compound & symmetry & functional & AFQMC correction to the cohesive energy [eV atom⁻¹] \\
\hline
Be$_4$AlC$_2$N & P3m1, No. 156 & AFQMC on cohesion (against r2SCAN) & -0.14 \\
vacancy-ordered double perovskite Rb2TeBr6 & Fm-3m & AFQMC on cohesion (against r2SCAN+rVV10) & -0.08 \\
CaCdF$_4$ & P4/mmm, No. 123 & AFQMC on cohesion (against r2SCAN) & -0.09 \\
Mg$_2$ZnN$_2$ & I4/mmm, No. 139 & AFQMC on cohesion (against r2SCAN) & -0.10 \\
B$_4$C & Cm, No. 8 & AFQMC on cohesion (against r2SCAN+rVV10) & -0.28 \\
cubic BP & - & AFQMC on cohesion (against r2SCAN) & -0.01 \\
BaBeO$_2$ & I4/mcm, No. 140 & AFQMC on cohesion (against r2SCAN+rVV10) & -0.22 \\
CsInH4 & I-42m & AFQMC on cohesion (against r2SCAN) & 0.04 \\
Li$_2$MgSiO$_4$ & I$\bar{4}$, No. 82 & AFQMC on cohesion (against r2SCAN) & 0.03 \\
CaCN2 & R-3m & AFQMC on cohesion (against r2SCAN) & -0.13 \\
Cs3InH6 & C2/m & AFQMC on cohesion (against r2SCAN) & 0.02 \\
CsTlAg$_2$Se$_2$ & P4mm, No. 99 & AFQMC on cohesion (against r2SCAN+rVV10) & -0.16 \\
3C-SiC & F-43m & AFQMC on cohesion (against r2SCAN) & 0.03 \\
LiCaAs & Pnma, No. 62 & AFQMC on cohesion (against r2SCAN) & -0.10 \\
CaGe(BO$_3$)$_2$ & R$\bar{3}$, No. 148 & AFQMC on cohesion (against r2SCAN) & -0.06 \\
CsCuH2 & Fd-3m & AFQMC on cohesion (against r2SCAN) & -0.04 \\